DFT results

- MgZnTiSnO₆ (space group R3): rigid-ion Morse (force field) elastic Debye temperature 536.0 K